Computed values

FrLiCdTeSe (#20); PET-MAD-S 1.6+D3(BJ) (machine-learned potential); average volume per atom 31.8 Å³/atom
YScRuAg (P4mm); PBEsol; computed E$_{gap}$ 0.00 eV
CdCuOS (P4/nmm), +1.5% biaxial strain in the (100) plane; PBEsol+DMFT; largest long-lived d-shell local moment in the paramagnetic state 0.717 μ_B; largest instantaneous d-shell magnetic moment 0.881 μ_B
ordered Cd$_{0.6}$Zn$_{0.4}$Se$_{0.4}$Te$_{0.6}$ (#44), +1% isotropic strain within the (010) plane; r2SCAN (remark: without LO-TO splitting); top zone-centre optical mode 195 cm-1